Computed values

r2SCAN+rVV10 predicts that the etch step F2(g) → F (on a further H) + F (on a further Si), with the surface's Si-H parted, which frees HF (the first reaction of F2 near the Si-H end group's bond of (*Si)(*SiH)2SiH) on Si(110) surface with each topmost Si atom bonded to one H atom (1.25 nm² slab model) (remark: not checked against measurements) has a ΔE_rxn from isolated reactants to product of -6.96 eV.
r2SCAN+rVV10 gives the band of the bend of OH bonded to two Hf (the higher in wavenumber of 2 such; one mode per cell) at the reacting site before the step O-H* + AlEt3 → O-AlEt2* + C2H6 on hydroxylated m-HfO2(-111) (2.3 terminal OH and 2.3 μ-OH per nm²) (A_cell = 1.3 nm²) (remark: not checked against measurements) an integrated IR absorption intensity per cell, polarised along the surface normal of 0.4 km/mol.